Calculated properties

1. GaHf3C2 (P63/mmc, hexagonal): PET-MAD-S 1.6 (machine-learned potential) elastic tensor component C44 126.2 GPa, isotropic Poisson ratio (VRH) 0.196, aggregate compressional wave velocity VP 5.285 km/s, isotropic aggregate VS 3.250 km/s, Debye characteristic temperature from elastic data 433.8 K
2. C2H8MnN2O4Te2 (P21/c), at 8 GPa: DFT (LDA) maximum local spin moment 4.261 Bohr magnetons